the gas-phase oxidative addition Ni(CO)3 + N2H4 → Ni(NH2)2(CO)3 by ωB97X-V (remark: a species has a lower, rearranged form; a species is a high-lying triplet, not what would really form) -> q_Hirshfeld(Ni) in the product 0.14 e
bond-breaking step MoO2I2* → MoO2I* + I* on hydrogen-precovered molybdenum (110), 10.7 H nm⁻², 1.12 nm² surface supercell by rev-vdW-DF2 (remark: this method missed its lab check on clean surfaces' barriers) -> apparent activation barrier, referenced to the gas-phase reactant -4.45 eV, transition-state energy relative to that on the clean surface, both referenced to the gas phase 1.48 eV
Mo substituting for Al at the Σ5 (210)[001] symmetric tilt grain boundary in RuAl with the CsCl structure, areal solute density 1/1.19 nm⁻² by DFT-PBEsol (remark: not checked against measurements) -> lowest segregation energy, referenced to a substitutional site in bulk RuAl (negative values favour segregation) -0.10 eV
tetragonal tungsten silicide (WSi2) (I4/mmm), point defect Re_Si by DFT-r2SCAN (remark: not checked against measurements; may not be converged with the cell's size) -> Re impurity formation energy, referenced to bulk Re and bulk Si 4.02 eV
H-terminated Si(100)-(2×1) with one H per dimer atom, reaction Si-H* + In(acac)3 → Si-In(acac)2* + Hacac (ligand exchange on a hydrogen-ended surface), 1.18 nm² surface cell by HSE06-D3(BJ)//r²SCAN+rVV10 (remark: not checked against measurements; crowded by its periodic images) -> activation energy from the adsorbed state 1.76 eV, E_TS relative to the separated reactants 0.81 eV, transition-state energy relative to the adsorbed products 1.64 eV, overall E_a (max. rise from any state to a later state, incl. desorption) 1.76 eV
bare AlN(10-10), ordered monolayer of the carboxylic acid C7H5F9O2 (R-COOH → RCOO* + H*, R = 1H,1H,2H,2H-perfluorohexyl, H* on a surface anion) by rev-vdW-DF2 (remark: this kind of calculation missed its lab check) -> optimal packing density among 2.16, 2.59 and 3.24 (lowest energy per molecule) 2.16 molecules/nm²
cubic aluminum antimonide (AlSb) (F-43m), under [100] uniaxial tensile stress by DFT-PBEsol (remark: the same calculation in r2SCAN missed its lab check) -> ideal tensile strength σ_ideal at the first Cauchy stress maximum 14.3 GPa
Si dangling bond (backed by three O) with P in place of the Si near the interface of SiO2 on Si0.75Ge0.25(001) strained to Si, z = 3.6 Å into amorphous SiO2, with z = 0 at interface 2 by DFT-HSE06 (remark: one site in one model; not checked against measurements) -> passivation reaction energy (negative if exothermic) exchanging atoms with black P and Si (Fermi level at mid-gap of Si0.75Ge0.25) 0.85 eV